With r²SCAN, we obtain for Li substituting for Ni in ZrNi2Si2 in I4/mmm (1 in 10) an a-axis lattice constant of 3.741 angstrom, a c lattice constant of 9.736 angstrom, a doped-site bond distance d_avg, averaged over the 4 nearest neighbours of 2.313 angstrom and a change in average atomic volume of 0.505 %.

With r²SCAN, we obtain for Cu-site Hf in MoCuO4-III in P-1 (substitution level 1/4) (remark: not the ground state) an a-axis lattice constant of 4.731 angstrom, a lattice parameter b of 4.898 angstrom, a c lattice constant of 5.790 angstrom, a doped-site bond distance d_avg, averaged over the 4 nearest neighbours of 2.033 angstrom and a change in average atomic volume of 0.504 %.

With r²SCAN+rVV10, we obtain for W2NCl8 in P-1 an a-axis lattice constant of 6.228 angstrom, a lattice parameter b of 6.294 angstrom and a c lattice constant of 6.946 angstrom.

Calculations on Se-site Te in orthorhombic VMo3S6Se2 in Imm2 (substitution level 1/4) with r²SCAN+D3(BJ) yield an a-axis lattice constant of 3.217 angstrom, a lattice parameter b of 24.89 angstrom, a c lattice constant of 5.571 angstrom, a doped-site bond distance d_avg, averaged over the 3 nearest neighbours of 2.697 angstrom and a change in average atomic volume of 1.825 %.

With r²SCAN+D3(BJ), we obtain for S-site Sb (next to 2 Ta and 1 Zr) in monoclinic tantalum zirconium sulfide (TaZrS4) in P2/m (substitution level 1/16) an a-axis lattice constant of 5.928 angstrom, a lattice parameter b of 3.509 angstrom, a c lattice constant of 6.130 angstrom, a doped-site bond distance d_avg, averaged over the 3 nearest neighbours of 2.810 angstrom and a change in average atomic volume of 2.006 %.

Calculations on S-site Sb in luzonite Cu3AsS4 (substitution level 1/16) with r²SCAN yield an a-axis lattice constant of 5.290 angstrom, a c lattice constant of 10.62 angstrom, a doped-site bond distance d_avg, averaged over the 4 nearest neighbours of 2.540 angstrom and a change in average atomic volume of 2.496 %.

With HSE06, we obtain for SbAlO3 in R3m an a-axis lattice constant of 5.383 angstrom, a c lattice constant of 6.787 angstrom, a density of 5.754 g/cm³, a mean nearest-neighbour distance of 1.886 angstrom and an Al–neighbour distance averaged over the 6 closest atoms of 1.941 angstrom.

With r²SCAN, we obtain for tetragonal WPt14Pd intermetallic in P4/mmm an a-axis lattice constant of 5.575 angstrom and a c lattice constant of 7.847 angstrom.

Calculations on In2GaAlSe6 in C2/c with HSE06 yield an a-axis lattice constant of 12.12 angstrom, a lattice parameter b of 16.51 angstrom, a c lattice constant of 6.254 angstrom, a density of 4.946 g/cm³, a mean nearest-neighbour distance of 2.513 angstrom and a lattice angle β of the conventional cell of 120.8 °.

Calculations on Sn-site Ga (site 2 of 3) in tetragonal Ir5Sn7 intermetallic in I4mm (substitution level 1/21) with r²SCAN yield an a-axis lattice constant of 8.559 angstrom, a c lattice constant of 6.478 angstrom, a doped-site bond distance d_avg, averaged over the 10 nearest neighbours of 2.938 angstrom and a change in average atomic volume of -0.796 %.

With r²SCAN, we obtain for Al-site In (site 1 of 2) in trigonal gallium aluminum phosphide (GaAl5P6) in P31m (substitution level 1/15) an a-axis lattice constant of 6.717 angstrom, a c lattice constant of 6.380 angstrom, a doped-site bond distance d_avg, averaged over the 4 nearest neighbours of 2.516 angstrom and a change in average atomic volume of 1.234 %.

Calculations on tetragonal Mo3Ta3CN3 in P4mm with r²SCAN yield an a-axis lattice constant of 3.044 angstrom and a c lattice constant of 12.64 angstrom.

With r²SCAN, we obtain for Pt5Ge in C2/m an a-axis lattice constant of 5.574 angstrom, a lattice parameter b of 7.633 angstrom and a c lattice constant of 8.697 angstrom.

Calculations on Zn-site Li (next to 4 S) in rhombohedral ordered Mg0.5Zn0.5S0.75Se0.25 in R3m (substitution level 1/8) with r²SCAN yield an a-axis lattice constant of 3.930 angstrom, a c lattice constant of 39.26 angstrom, a doped-site bond distance d_avg, averaged over the 4 nearest neighbours of 2.421 angstrom and a change in average atomic volume of 0.032 %.

With r²SCAN, we obtain for Al substituting for Ta in ferroelectric LiTaO3 in R3c (1 in 8) an a-axis lattice constant of 5.105 angstrom, a c lattice constant of 13.83 angstrom, a doped-site bond distance d_avg, averaged over the 6 nearest neighbours of 1.907 angstrom and a change in average atomic volume of -1.239 %.

Calculations on monoclinic cobalt nickel germanide (CoNi7Ge4) in Pm with r²SCAN yield an a-axis lattice constant of 5.111 angstrom, a lattice parameter b of 3.757 angstrom and a c lattice constant of 7.190 angstrom.